First-principles data

## rock-salt NbC(001), 9.0 Å thick layer
SevenNet-l3i5 (machine-learned potential) results
surface energy: 1.55 J/m2
expt.: NbC (Fm-3m): mean surface energy 2.35 J/m²

## LiMnAs(100) in #129, 5.7 Å thick layer
LDA results
remark: not the ground state; doubtful: it includes the strain energy of another functional's geometry
surface energy: 1.05 J/m2

## CoNi4Al5 in P4/m, (110) surface, 18.3 Å film
PBE results
surface energy: 2.07 J/m2

## ordered Mg0.75Cd0.25O(010) in #12, 6.2 Å thick layer
SevenNet-0 (machine-learned potential) results
surface energy: 1.65 J/m2

## Mn2CoNiP2(010) in #11, 6.8 Å thick layer
revPBE results
remark: doubtful: it includes the strain energy of another functional's geometry
surface energy: 1.82 J/m2

## gray antimony (Sb), (0001) face, 14.7 Å thick layer
PBEsol results
surface energy: 0.29 J/m2

## chalcopyrite CuInSe2(110) in #122, 8.1 Å thick layer
MACE-MPA-0 (machine-learned potential) results
surface energy: 0.35 J/m2

## In2SeS in Pmn21, (100) surface, 8.2 Å film
PET-OMat-S (machine-learned potential) results
surface energy: 0.41 J/m2

## TiTaSi2(11-20) in #166, 7.2 Å thick layer
PET-OMat-S (machine-learned potential) results
surface energy: 1.76 J/m2

## ordered Sn0.5Ge0.5O2(110) in #109, 6.9 Å thick layer
PBEsol results
surface energy: 1.08 J/m2

## ScInN2 in R-3m, (11-20) surface, 8.2 Å film
LDA results
remark: doubtful: it includes the strain energy of another functional's geometry
surface energy: 2.48 J/m2

## W2Mo in I4/mmm, (001) surface, 18.9 Å film
PBEsol results
surface energy: 4.37 J/m2

## L12 MnNi3 in Pm-3m, (111) surface, 4.0 Å film
PET-OMat-S (machine-learned potential) results
surface energy: 2.01 J/m2

## ordered Ga0.5Al0.5N(100) in #31, 4.8 Å thick layer
PET-OMat-S (machine-learned potential) results
surface energy: 2.02 J/m2

## MnAl(110) in #123, 11.6 Å thick layer
PBEsol results
surface energy: 2.20 J/m2

## PtNiSi2(100) in #31, 6.9 Å thick layer
LDA results
surface energy: 1.96 J/m2

## HfZrO4 in Cmmm, (010) surface, 3.5 Å film
MACE-MPA-0 (machine-learned potential) results
surface energy: 1.59 J/m2

## Nb3WSi8(010) in #71, 12.2 Å thick layer
r2SCAN+SOC results
remark: doubtful: it includes the strain energy of another functional's geometry
surface energy: 1.96 J/m2

## ordered Mg0.5Zn0.5O(100) in #31, 6.5 Å thick layer
PET-MAD-S 1.6 (machine-learned potential) results
surface energy: 1.34 J/m2

## SnPbGe2(100) in #31, 4.4 Å thick layer
LDA results
remark: doubtful: it includes the strain energy of another functional's geometry
surface energy: 0.69 J/m2

## alpha-ZrSi(100), 14.0 Å thick layer
PBE results
surface energy: 2.33 J/m2

## rock-salt CdS(110), 9.5 Å thick layer
r2SCAN results
remark: doubtful: it includes the strain energy of another functional's geometry
surface energy: 0.79 J/m2

## InAlAs2 in P-3m1, (10-10) surface, 13.3 Å film
WC results
remark: doubtful: it includes the strain energy of another functional's geometry
surface energy: 0.66 J/m2

## WGeSi(110) in #107, 7.0 Å thick layer
PBE results
surface energy: 1.91 J/m2

## Ta2NbSi6(001) in #21, 6.6 Å thick layer
PBE results
remark: doubtful: it includes the strain energy of another functional's geometry
surface energy: 2.41 J/m2

## Ga2SbBi(110) in #122, 8.9 Å thick layer
PET-MAD-S 1.6+D3(BJ) (machine-learned potential) results
surface energy: 0.60 J/m2

## ordered Ga0.5Al1.5O3(11-20) in #148, 4.9 Å thick layer
PET-MAD-S 1.6 (machine-learned potential) results
surface energy: 1.63 J/m2

## AgCuS in Pnma, (010) surface, 7.9 Å film
PET-OMAD-S (machine-learned potential) results
surface energy: 0.33 J/m2

## AuIn4(110) in #68, 8.5 Å thick layer
r2SCAN results
surface energy: 0.55 J/m2

## NiSi(010) in #59, 13.1 Å thick layer
MACE-MPA-0 (machine-learned potential) results
remark: doubtful
surface energy: 1.66 J/m2

## CoNi2(100) in #12, 18.0 Å thick layer
PET-OMat-S (machine-learned potential) results
surface energy: 2.16 J/m2

## ordered Cd0.5Zn0.5Se(010) in #26, 7.2 Å thick layer
PBEsol+U results
remark: doubtful: it includes the strain energy of another functional's geometry
surface energy: 0.33 J/m2